With r2SCAN meta-GGA, we obtain for GaTiO3 (P-31m) a cell volume per atom of 13.4 A^3/atom.
With r²SCAN+rVV10, we obtain for chalcopyrite CuAlSe2 a phononic thermal conductivity κph parallel to the crystallographic a axis at 300 K from the BTE at the r2SCAN level of 6.07 W/(m K), a r2SCAN lattice thermal conductivity κL in the b direction at 300 K from the phonon Boltzmann equation of 6.07 W/(m K), a c-axis lattice thermal conductivity at 300 K from the Boltzmann transport equation with r2SCAN of 6.37 W/(m K), a Λ at κ_cum/κL = 0.5 (r2SCAN phonon BTE, 300 K) of 157.7 nm, a κL (avg., isotopically pure, 300 K, r2SCAN-BTE) of 6.22 W/(m K) and a Γ_4ph/Γ_total of heat-carrying phonons at 300 K (r2SCAN, BTE) of 16.5 %.
With r2SCAN meta-GGA, we obtain for triclinic TlV2Cl8 (P-1) a cell volume per atom of 25.2 A^3/atom.
With r²SCAN with the gap of HSE06, with independent particles, we obtain for monoclinic In2V2O7 (C2/m) an extinction coefficient κ of the film at a wavelength of 193 nm of 1.12 and a real part of the film's complex refractive index at 193 nm of 2.55.
Calculations on orthorhombic BiVO4 (Pbcn) with r2SCAN meta-GGA yield a shear elastic modulus of 37 GPa and a modulus of elasticity of 97 GPa.
Calculations on hexagonal Hf6NiAl2 (P-62m) with r2SCAN meta-GGA yield a theoretical density of 11.26 g/cm3, an energy above the convex hull of competing phases of -26 meV per atom, a cohesive energy of 5.97 eV per atom and an electronic density of states at the Fermi level N(EF) of 0.80 per eV per atom.
With r2SCAN meta-GGA, we obtain for orthorhombic Ac3GeSe2 (Immm) a formation energy of -1.85 eV per atom.
With r2SCAN meta-GGA, we obtain for Zr5MnSb2 (I4/mcm) a magnetization M of 0.00 μB/atom.
Calculations on HgCd2O3 (C2/m) (temperature: 300) with r2SCAN meta-GGA yield a lattice contribution to the thermal conductivity at 300 K, maximized over direction (Boltzmann equation, r2SCAN functional) of 8.00 W/(m K), a κL (avg., isotopically pure, 300 K, r2SCAN-BTE) of 6.00 W/(m K), a Γ_4ph/Γ_total of heat-carrying phonons at 300 K (r2SCAN, BTE) of 8.1 %, a Λ at κ_cum/κL = 0.5 (r2SCAN phonon BTE, 300 K) of 32.9 nm, a phononic thermal conductivity κph parallel to the crystallographic a axis at 300 K from the BTE at the r2SCAN level of 5.10 W/(m K) and a r2SCAN lattice thermal conductivity κL in the b direction at 300 K from the phonon Boltzmann equation of 5.31 W/(m K).
With HSE06 hybrid DFT, we obtain for rock-salt MgS (temperature: 300) a HSE06 κph(300 K) along the crystallographic c axis from the Peierls–Boltzmann equation of 15.71 W/(m K) and a HSE06 isotope effect P = κ_pure/κ_nat − 1 on the lattice thermal conductivity at 300 K of 4.56 %.
With r2SCAN meta-GGA, we obtain for tetragonal Mg2VO4 (I4/mmm) a magnetization M of 0.00 μB/atom.
Calculations on NiAuSb2 (P-3m1) with r2SCAN meta-GGA yield a magnetization M of 0.00 μB/atom.
Calculations on tetragonal HfZrO4 (P-4m2) with r2SCAN meta-GGA yield a phononic thermal conductivity κph parallel to the crystallographic a axis at 300 K from the BTE at the r2SCAN level of 3.91 W/(m K), a r2SCAN lattice thermal conductivity κL in the b direction at 300 K from the phonon Boltzmann equation of 3.91 W/(m K), a c-axis lattice thermal conductivity at 300 K from the Boltzmann transport equation with r2SCAN of 2.99 W/(m K), a Λ at κ_cum/κL = 0.5 (r2SCAN phonon BTE, 300 K) of 1.5 nm, a κL (avg., isotopically pure, 300 K, r2SCAN-BTE) of 3.61 W/(m K) and a Γ_4ph/Γ_total of heat-carrying phonons at 300 K (r2SCAN, BTE) of 13.0 %.
Calculations on rutile GeO2 with r2SCAN meta-GGA yield a DOS effective mass of electrons mde of 0.27 m₀, a DOS effective mass md* for holes of 1.37 m₀, a minimum energy separation to the next conduction band for states near the CBM of 4.07 eV, a lightest principal electron mass of 0.23 m₀, a maximum directional electron effective mass of 0.30 m₀ and a splitting between the spin-up and spin-down conduction band minima of 0.00 eV.
Calculations on monoclinic Ho5S7 (C2/m) with GGA-PBEsol yield a cell volume per atom of 21.6 A^3/atom.
Calculations on orthorhombic AsO2 (Pnma) with Boltzmann equation in r²SCAN+rVV10 yield a coherence fraction κC/(κP + κC) at 300 K from r2SCAN BTE calculations of 10.70 %, a κph anisotropy ratio (max/min, 300 K, r2SCAN-BTE) of 2.20, a κ_lat along the lowest-conductivity axis (T = 300 K, r2SCAN+rVV10) of 1.88 W/(m K), a mean phonon Γ/ω (r2SCAN+vdW, 300 K) of 2.5 % and a directionally averaged lattice thermal conductivity κL at 300 K from the r2SCAN phonon BTE of 2.68 W/(m K).